We ran PBE on Fe₂Ni₅Pt [Pmmm] (-1% biaxial strain in the (001) plane) and found that its magnetic moment per atom is 1.18 Bohr magnetons per atom.
When BaCaO₄V [I4mm] is calculated with PBE, the magnetic moment per atom is 0.12 Bohr magnetons per atom.